{"formula": "Cu3Ag", "sg": "P21/m", "xc": "r²SCAN", "volume [A^3/atom]": 13.0}
{"formula": "AgLaO₇Ta₂", "sg": "I4̄m2, #119", "xc": "HSE", "calculated bandgap [eV]": 2.99}
{"formula": "NiS₃SrZr", "sg": "Cmcm, #63", "xc": "r²SCAN", "elastic shear modulus [GPa]": 39.6, "modulus of elasticity in tension [GPa]": 102, "Poisson ratio": 0.29, "ρ [g/cc]": 4.76, "K [GPa]": 79.6, "universal anisotropy index A^U": 1.6}
{"formula": "AsLaOSr", "sg": "Pmc2₁, #26", "xc": "r²SCAN+rVV10", "EFG tensor eigenvalue Vzz for O [×10²¹ V/m²]": -0.99, "(Vxx − Vyy)/Vzz at the O site": 0.45, "unsigned quadrupole coupling constant (QCC) of O [MHz]": 0.614, "position of the highest-frequency peak in the oxygen NQR spectrum [MHz]": 0.178}